monoclinic zirconium oxide (P21/c, no. 14), C_O-N_O complex, charge 0, spin 1/2, on the O site with 4 Zr at a mean 2.21 Å and the O site with 3 Zr at a mean 2.09 Å, about C1 symmetry, nucleus: Zr with 5 O at 2.03 to 2.46 Å, 1 C at 2.13 Å and 1 N at 2.15 Å, 2.15 Å from the atom with the most spin | PBEsol on HSE06 geometries (remark: this charge is never the stable one; the isotropic part lacks core polarization) | anisotropic component (A∥ − A_iso)/2 of the ⁹¹Zr hyperfine tensor: -0.81 MHz